DFT results

Within TM, TiTaWMo (Pm) is found to have a density of states N(E) averaged over approximately EF ± 0.2 eV of 1.014 states/eV per atom and a mean Fermi speed of 3.914 10⁵ m/s.
half-Heusler PtSnZr (+1.5% uniaxial strain parallel to [001]) was studied in DFT-PBEsol, where its lowest ω_opt(Γ) (< 0 if imaginary) equals 164.8 cm^-1.
GaAl3P3Sb (Amm2) was studied in GFN1-xTB (tight binding), where its bulk elastic modulus equals 69 GPa.
Within DFT (r2SCAN), Ag3AuTi2 (P4mm) is found to have a density of states N(E) averaged over approximately EF ± 0.2 eV of 0.465 states/eV per atom, a spin polarization ratio near the Fermi energy of 35.68 % and a maximum site-projected spin moment of 0.633 Bohr magnetons.
Within HSE03, Ti6InBi (P-6m2) is found to have a theoretical VBM–CBM gap of 0.00 eV.
AgCuIn4 (P4/mmm) was studied in vdW-DF2, where its V/N equals 27.6 A^3/atom.
Within PBEsol+D3(BJ), BiInO4 (P2/c) is found to have a theoretical VBM–CBM gap of 0.00 eV.
Ba3MoO6 (C2/m) was studied in HISS+SOC, where its V/N equals 16.6 A^3/atom.
Hf3W3Ge2Si (P-62m) (on the lattice of Ti3W3Ge2Si) was studied in DFT (LDA), where its density of states N(E) averaged over approximately EF ± 0.2 eV equals 0.828 states/eV per atom.
Within rev-vdW-DF2, Li2TiF6 (P-31m) (+3.38% shear strain between [0001] and [1-100]) is found to have a theoretical VBM–CBM gap of 4.57 eV.
Within WC, HfIn2Zn (C2/m) is found to have a density of states N(E) averaged over approximately EF ± 0.4 eV of 0.337 states/eV per atom.
As4Ca2GeSn (I-4) was studied in DFT (LDA) (remark: doubtful: it includes the strain energy of another functional's geometry), where its formation energy per atom equals -0.46 eV atom⁻¹.
Within DSH, Cd2InKSe4 (I-42m) (under biaxial strain of +1% in the (001) plane) is found to have a theoretical VBM–CBM gap of 1.89 eV.
Within PET-MAD-S 1.6 (machine-learned potential), F6IK (R-3) is found to have a V/N of 15.3 A^3/atom.
C3Si2Zr (Imm2) was studied in PET-OMAD-S (machine-learned potential), where its formation energy per atom equals -0.06 eV atom⁻¹.
NPSc2 (P4/mmm) (pressure: 3 GPa) was studied in DFT-PBEsol, where its V/N equals 14.5 A^3/atom.